ZrFe4Al8 (space group C2/m) by HSE06 → DOS within ~0.4 eV of E$_F$ 0.326 states/eV per atom, electron spin polarization in an energy window around E$_F$ -21.02 %, largest on-site spin moment 2.479 μB
HfTeH2 (space group R3m), (11-20) surface, 5.3 Å film by MS0 → CBM depth below vacuum 4.04 eV
Cu$_2$MnZrS$_4$ (space group #42) by PBEsol → largest on-site spin moment 3.900 μB
MgCdTe2 (space group Pmn21), (110) surface, 11.9 Å film by vdW-DF3-opt1 → CBM depth below vacuum 4.02 eV
Zr$_4$NbGa$_3$ (space group #140) by r²SCAN → a-axis lattice constant 10.77 Å, c 5.303 Å
InTeS$_2$ (space group #166) by r²SCAN → volume 25.6 A^3/atom
2H-niobium disulphide, Bi$_\text{S}$, sublattice concentration 1/16 by r²SCAN+rVV10 → a-axis lattice constant 3.321 Å, c 12.29 Å, average distance from the impurity site to the 3 nearest atoms 3.009 Å, change in cell volume per atom 0.978 %
Cs2PbCl2Br2 (space group I4/mmm), (001) surface, 8.9 Å film by HISS+SOC → calculated energy band gap 2.59 eV
AuCu6In (space group P-6m2) by AM05 → DOS within ~0.4 eV of E$_F$ 0.267 states/eV per atom
orthorhombic TiNiSi (space group #62), neutral Ni$_\text{Si}$, 24-site supercell by r²SCAN → mean outward NN displacement Δr around the defect -0.023 Å, maximum displacement of a host atom from its unrelaxed position 0.131 Å
TaNbI6Br2 (space group C2) by r²SCAN+rVV10 → average electron effective mass 1.49 m_0
BaNbRhAs$_2$ (space group #119) by r²SCAN+SOC → DOS within ~0.2 eV of E$_F$ 0.726 states/eV per atom